DFT results

According to r2SCAN and r2SCAN+rVV10, Ba₄In₂Te₂S₅ (space group No. 127) has a high-frequency dielectric constant of 5.83, a lattice contribution to the permittivity ε_latt of 7.56, a real part of the refractive index of 2.41, a refractive index anisotropy (Δn) of 0.112, a sub-bandgap reflectance of 0.172 and an electronic polarizability of 57.0 Å³ per formula unit.

According to r2SCAN and HSE06, SrCaMnS₃ (space group No. 63) has a high-frequency dielectric constant of 4.61, a lattice contribution to the permittivity ε_latt of 5.97, a real part of the refractive index of 2.15, a refractive index anisotropy (Δn) of 0.098, a sub-bandgap reflectance of 0.133 and an electronic polarizability of 18.6 Å³ per formula unit.

At the HSE06 level, LaIrSbO₆ (space group No. 149) shows a high-frequency dielectric constant of 4.40, a real part of the refractive index of 2.10, a refractive index anisotropy (Δn) of 0.243, a sub-bandgap reflectance of 0.125 and an electronic polarizability of 15.9 Å³ per formula unit.

At the HSE06 level, La₂Al₂GeS₈ (space group No. 36) shows a high-frequency dielectric constant of 5.66, a real part of the refractive index of 2.38, a refractive index anisotropy (Δn) of 0.064, a sub-bandgap reflectance of 0.166 and an electronic polarizability of 43.1 Å³ per formula unit.

At the r2SCAN and HSE06 level, Gd₇LuO₁₂ (space group No. 24) shows a high-frequency dielectric constant of 3.73, a lattice contribution to the permittivity ε_latt of 10.5, a real part of the refractive index of 1.93, a refractive index anisotropy (Δn) of 0.001, a sub-bandgap reflectance of 0.101 and an electronic polarizability of 35.3 Å³ per formula unit.

At the HSE06 level, LiLaP₄O₁₂ (space group No. 15) shows a high-frequency dielectric constant of 2.53, a real part of the refractive index of 1.59, a refractive index anisotropy (Δn) of 0.010, a sub-bandgap reflectance of 0.052 and an electronic polarizability of 19.0 Å³ per formula unit.

According to r2SCAN, K₂InCl₅·H₂O (space group No. 62) (remark: has imaginary modes) has a high-frequency dielectric constant of 2.59, a lattice contribution to the permittivity ε_latt of 4.78, a real part of the refractive index of 1.61, a refractive index anisotropy (Δn) of 0.041, a sub-bandgap reflectance of 0.054 and an electronic polarizability of 20.8 Å³ per formula unit.

According to HSE06, skutterudite IrP₃ has a high-frequency dielectric constant of 11.9, a real part of the refractive index of 3.45, a refractive index anisotropy (Δn) of 0.000, a sub-bandgap reflectance of 0.303 and an electronic polarizability of 12.2 Å³ per formula unit.

At the r2SCAN and r2SCAN+rVV10 level, Y₃Au₃Bi₄ (space group No. 220) shows a high-frequency dielectric constant of 29.8, a lattice contribution to the permittivity ε_latt of 7.86, a real part of the refractive index of 5.46, a refractive index anisotropy (Δn) of 0.000, a sub-bandgap reflectance of 0.477 and an electronic polarizability of 55.0 Å³ per formula unit.

According to r2SCAN and r2SCAN+rVV10, Li(NH₃)B₃H₈ (space group No. 9) has a high-frequency dielectric constant of 2.37, a real part of the refractive index of 1.54, a refractive index anisotropy (Δn) of 0.018, a sub-bandgap reflectance of 0.045, an electronic polarizability of 10.1 Å³ per formula unit and a highest infrared-active longitudinal optical mode frequency of 3555 cm⁻¹.

According to r2SCAN, GaTaO₄ (space group No. 12) has a high-frequency dielectric constant of 3.95, a lattice contribution to the permittivity ε_latt of 9.26, a real part of the refractive index of 1.99, a refractive index anisotropy (Δn) of 0.084, a sub-bandgap reflectance of 0.109 and an electronic polarizability of 8.82 Å³ per formula unit.

At the r2SCAN level, Nb2Ir2InSb (space group I-42d) shows a high-frequency dielectric constant of 20.4, a lattice contribution to the permittivity ε_latt of 10.4, a real part of the refractive index of 4.51, a refractive index anisotropy (Δn) of 0.039, a sub-bandgap reflectance of 0.406 and an electronic polarizability of 24.7 Å³ per formula unit.